First-principles data

Formula & Space group & Theory & Remark & Result & measured \\
\hline
Pd$_{2}$CuGa$_{8}$ & C2/m & r2SCAN meta-GGA & - & real part of the dielectric constant at a wavelength of 633 nm -13; dielectric loss factor ε″ at 633 nm wavelength 33 & - \\
FeIn$_{2}$AlO$_{6}$ & R3 & r2SCAN+U shifted to the HSE06 gap & - & optical absorption edge at 1 μm⁻¹ (direct transitions only) 3.93 eV; calculated absorption onset relative to the band gap 0.12 eV; optical absorption edge at 10 μm⁻¹ (direct transitions only) 4.40 eV; coefficient of direct absorption for 589 nm light 0.00 per μm; ideal PCE at 0.5 μm absorber thickness (direct transitions only) 0.1 % & - \\
YAg$_{4}$Zn$_{2}$ & I4/mmm & r2SCAN meta-GGA & - & average volume per atom 18 A^3/atom & - \\
Zr6AgSb2 & P-62m & r2SCAN meta-GGA & - & elastic stiffness C11 198 GPa; elastic stiffness C12 82.9 GPa; elastic stiffness C13 86.9 GPa; elastic stiffness C33 150 GPa; elastic stiffness C44 69.9 GPa & - \\
CrRu$_{3}$ & Imm2 & r2SCAN meta-GGA & - & NN Cr–Ru separation 2.61 Å; Ru–Ru nearest-neighbor distance 2.63 Å & - \\
Cr$_{2}$As$_{3}$ & C2/m & r2SCAN meta-GGA & - & elastic stiffness C44 59.1 GPa; elastic stiffness C55 63.2 GPa; elastic stiffness C66 80.6 GPa; elastic stiffness C15 26.7 GPa; elastic stiffness C25 -20.8 GPa; elastic stiffness C35 1.1 GPa & - \\
Rb2ZnCo3F12 & P-1 & r2SCAN+U & - & electron density-of-states effective mass 19 m_e; effective density of states in the conduction band at 300 K 2e+21 cm⁻³; energy offset of the next same-spin conduction band 0.06 eV; separation between E$_{c}$↑ and E$_{c}$↓ 0.01 eV; hole effective mass 18 m_e; density of states effective mass of holes 6.6 m_e & - \\
2H-tantalum diselenide & - & r2SCAN+rVV10 & - & shear modulus 27.9 GPa; modulus of elasticity 70.0 GPa; Poisson's ratio ν 0.25; calculated density 8.35 g/cc; modulus of hydrostatic compression 36.8 GPa; elastic anisotropy index Aᵁ 5.5 & density = 8.66 g/cm³ (2H); TaSe2 (phase not stated): bulk modulus = 44 GPa \\
RbCeGeS$_{4}$ & P2$_{1}$/m & r2SCAN+rVV10 & - & formation energy -1.5 eV/atom & - \\
Li$_{2}$VO(SO$_{4}$)$_{2}$ & I4cm & r2SCAN+U shifted to the HSE06 gap & - & static index of refraction (electronic only) 1.64; electronic part of the relative permittivity (ε$_{el}$) 2.68; refractive index at 589 nm 1.66; birefringence Δn at long wavelengths 0.110; birefringence at 589 nm 0.117; Abbe coefficient 53 & - \\
Tl$_{3}$Bi$_{2}$InSe$_{6}$ & C2/m & r2SCAN+rVV10 & - & average volume per atom 29 A^3/atom & - \\
Sc$_{6}$CoP$_{2}$ & P$\bar{6}$2m & r2SCAN meta-GGA & - & mean Bader basin volume V$_{Bader}$ of Sc 13.0 Å3; mean Bader basin volume V$_{Bader}$ of Co 32.3 Å3; mean Bader basin volume V$_{Bader}$ of P 29.4 Å3 & - \\
Ho$_{3}$FeB$_{7}$ & Cmcm & r2SCAN meta-GGA & 4f moments left out & relative change in magnetic moment per unit volumetric strain, (dM/M)/(dV/V) 2.97; modulus of hydrostatic compression 176 GPa & - \\
Ba3Sn2S7 & P21/c & r2SCAN+rVV10 & - & average Ba Bader charge 1.52 e; average Sn Bader charge 1.57 e; average S Bader charge -1.10 e & - \\
USnTe4 & Cmc21 & r2SCAN+rVV10 & - & CBM effective mass 4.50 m_e & - \\
KSrCu$_{2}$F$_{8}$ & I$\bar{4}$ & r2SCAN meta-GGA & - & NN Cu–F separation 1.76 Å; NN Sr–F separation 2.44 Å; NN K–F separation 2.69 Å & - \\
La$_{4}$SnSbO & Cmcm & r2SCAN+rVV10 & - & bulk modulus K 61 GPa & - \\
Ca3Ni8Au & R3m & r2SCAN meta-GGA & - & density of states at the Fermi level 0.71 per eV per atom & - \\
CsRhP2S7 & C2 & r2SCAN+rVV10 & - & cesium 5p occupation number per atom 6.0; barycentre of the filled part of the Cs 5p band referenced to the valence band edge E$_{v}$ -7.68 eV; rhodium 4d occupation number per atom 7.9; barycentre of the filled part of the Rh 4d band referenced to the valence band edge E$_{v}$ -2.35 eV; phosphorus 3p occupation number per atom 2.8; sulfur 3p occupation number per atom 4.5 & - \\
Ca$_{8}$Ir$_{2}$Ga & C2/m & r2SCAN meta-GGA & - & real part of the dielectric constant at a wavelength of 633 nm -4.7; dielectric loss factor ε″ at 633 nm wavelength 13 & - \\
Cs$_{2}$Gd$_{2}$SeS$_{3}$ & P3m1 & r2SCAN+rVV10 shifted to the HSE06 gap & - & n$_{o}$(589 nm) 2.39; n$_{c}$(589 nm) 2.30 & - \\
Ba$_{2}$AgAu$_{6}$Si & R$\bar{3}$m & r2SCAN meta-GGA & - & NN Au–Si separation 2.43 Å; NN Ag–Au separation 2.71 Å; NN Ba–Au separation 3.55 Å & - \\
Cs4Rb2ZnCoO5 & Cm & HSE06 hybrid DFT & - & largest unsigned sphere-projected magnetic moment among cobalt sites 2.41 μB; largest unsigned sphere-projected magnetic moment among oxygen sites 0.16 μB & - \\
NP-LaPdSn & - & r2SCAN meta-GGA & - & wavelength of the dip in R(λ) 650 nm; reflectance at the dip minimum 43 % & - \\
Nb$_{6}$AlTe & Pm$\bar{3}$ & r2SCAN meta-GGA & - & bulk modulus K 172 GPa & - \\
ZrCu$_{2}$Ag & Fm$\bar{3}$m & r2SCAN meta-GGA & - & NN Cu–Ag separation 2.72 Å; NN Zr–Cu separation 2.72 Å & - \\
K$_{4}$Ce$_{3}$ThS$_{8}$ & R$\bar{3}$m & r2SCAN+rVV10 & - & formation energy -2.1 eV/atom & - \\
Zr$_{3}$Ta$_{4}$ & I4/mmm & r2SCAN meta-GGA & - & plasma energy 5.08 eV; rms Fermi velocity ⟨v_F²⟩^(1/2) 4.23 ×10⁵ m/s; interconnect figure of merit ρλ 8.43 ×10⁻¹⁶ Ω m²; lowest plasma frequency ω$_{p}$ 3.47 eV; largest intraband plasma frequency 5.72 eV; resistivity scaling figure of merit ρλ for the best axis 6.60 ×10⁻¹⁶ Ω m² & - \\
K$_{4}$CeY$_{3}$S$_{8}$ & R$\bar{3}$m & r2SCAN+rVV10 & - & E_above_hull 5 meV/atom; E$_{coh}$ 5.04 eV/atom; calculated density 3.26 g/cc & - \\
Hf$_{2}$Mn$_{3}$Ge$_{4}$ & Fmmm & r2SCAN meta-GGA & - & elastic stiffness C11 289 GPa; elastic stiffness C12 57.4 GPa; elastic stiffness C13 54.4 GPa; elastic stiffness C22 272 GPa; elastic stiffness C23 72.8 GPa; elastic stiffness C33 338 GPa & - \\
Cs3Li2CeBr8 & P-3m1 & r2SCAN+U & - & E_above_hull 61 meV/atom; calculated density 3.61 g/cc & - \\
GeNb3S6 & P6322 & HSE06 hybrid DFT & - & calculated E$_{gap}$ 0.0 eV & - \\